crystal & case & theory & remark & result \\
\hline
bare amorphous Al2O3 & C atom (in CH3; bonded to 3 H, and to Al of the surface) of reacted InMe3 (split into C2H6In (on O) and CH3 (on Al)), coverage 0.90 per nm² & r2SCAN ΔSCF on r2SCAN+rVV10 geometries & not checked against measurements; one small patch, and a learned potential made the glass; other products may be lower & E$_{B}$(C 1s) − E$_{B}$(C 1s, C bonded to 3 H and In in gas-phase InMe3) -0.33 eV; initial-state C 1s binding energy shift vs. C bonded to 3 H and In in gas-phase InMe3 0.11 eV; screening contribution to the C 1s binding-energy shift relative to C bonded to 3 H and In in trimethylindium vapour -0.44 eV \\
α-cristobalite SiO$_{2}$(101) surface with 4.9 single silanol groups per nm² & C atom (in C10H10ClHf; bonded to H, 2 C and Hf; one of 10 alike) of the adsorbed product of the step O-H* + HfCp2Cl2 → O-Hf(C5H5)2Cl* + HCl, coverage 0.61 per nm² & HSE06 ΔSCF on r2SCAN+rVV10 geometries & not checked against measurements; the product may have lower forms & core-level C 1s binding-energy shift (relative to C bonded to H, 2 C and Hf in gaseous HfCp2Cl2) 0.04 eV \\